First-principles data

Q: What does DFT (PBEsol) give for MnFe2Pd4Ni5 (space group P4mm) (-2.4% biaxial strain in the (110) plane)?
A: The net moment is 1.2 μB per atom.

Task: estimate the RPBE result for FeCoMnNi (space group Pmmm) (lattice fixed to that of FeCoPtNi).
Answer: net moment 2.2 μB per atom
When unstrained FeCoMnNi (fcc, Fm-3m) is measured, the saturation moment per atom is 0.19 μB (as-cast, not at 0 K).

Task: estimate the DFT (PBE) result for Cr2HfZrN4 (space group Cmmm) (-1.5% isotropic strain within the (001) plane).
Answer: net moment 0.7 μB per atom

Task: estimate the DFT (LDA) result for CoNiCu2 (space group Pmm2) (ε = +1.5% along [001], all other strain components zero).
Answer: net moment 0.5 μB per atom

Q: What does MS2 give for Pb2ZnReO6 (space group Fm-3m)?
A: The net moment is 0.1 μB per atom.

Q: What does DFT (LDA) give for Ag2CoSnO4 (space group C2/m) (spins alternating (110) planes)?
A: The net moment is 0.0 μB per atom.

Q: What does PBE+D3(BJ) give for ZrVSe2Te2 (space group Pm) (+6.75% shear strain between [010] and [001])?
A: The net moment is 0.2 μB per atom.

Q: What does rev-vdW-DF2 give for TiPtSe2Te2 (space group P-3m1) (pressure: 4 GPa)?
A: The net moment is 0.0 μB per atom.

Task: estimate the DFT (PBE) result for ScNiP (space group Pnma).
Answer: net moment 0.0 μB per atom

Q: What does DFT (r2SCAN) give for Fe2CoNi (space group P4/mmm) (+4.5% shear, axes [001] and [100])?
A: The net moment is 2.2 μB per atom.

Q: What does DFT (PBEsol) give for a 2D sheet of BiVBr6 (+3% uniaxial strain along the shortest lattice vector)?
A: The net moment is 0.2 μB per atom.

Task: estimate the DFT (PBEsol) result for MgMn2Te3 (space group P-3m1) (lattice fixed to that of CdMn2Te3).
Answer: net moment 0.0 μB per atom

Q: What does DFT (PBEsol) give for NaFeMnO4 (space group Imma) (ε = +1.5% along [001], all other strain components zero)?
A: The net moment is 0.3 μB per atom.

Q: What does PBE+U give for Gd6Pd7Ga8Al8 (space group Fm-3m)?
A: The net moment is 1.6 μB per atom.

Task: estimate the DFT (PBE) result for HfRuN2 (space group P4/mmm).
Answer: net moment 0.1 μB per atom

Task: estimate the DFT (PBE) result for Fe6AlSbN2 (space group I-42m) (lattice fixed to that of Fe6AlAsN2) (remark: doubtful: the cell's symmetry or starting geometry may have kept it from a lower structure).
Answer: net moment 0.3 μB per atom

Q: What does DFT (r2SCAN) give for NaLaFeTaO6 (space group F-43m) (at 6 GPa)?
A: The net moment is 0.1 μB per atom.

Q: What does PW91 give for scheelite-type yttrium chromate(V) (-2% isotropic strain within the (001) plane)?
A: The net moment is 0.2 μB per atom.

Task: estimate the DFT (PBEsol) result for PtNi3 (space group Pmmm).
Answer: net moment 0.6 μB per atom
As measured, Ni0.75Pt0.25 (alloy) has a saturation moment per atom of 0.44 μB.

Q: What does revTPSS give for LiFe6Ge3Si (space group R3m)?
A: The net moment is 1.0 μB per atom.

Q: What does DFT (PBEsol) give for CuCr2S2Te2 (space group Cm) (-0.75% isotropic strain within the (100) plane)?
A: The net moment is 0.7 μB per atom.

Task: estimate the DFT (PBE) result for RuCo11 (space group Pmm2) (-2% isotropic strain within the (001) plane).
Answer: net moment 1.4 μB per atom

Q: What does DFT (PBE) give for Ru2Co3Ni3 (space group P-4m2)?
A: The net moment is 0.9 μB per atom.

Task: estimate the DFT (PBEsol) result for CuFe2S4 (space group Fd-3m) (pressure: 1.5 GPa) (remark: doubtful: two programs disagree under PBEsol).
Answer: net moment 0.3 μB per atom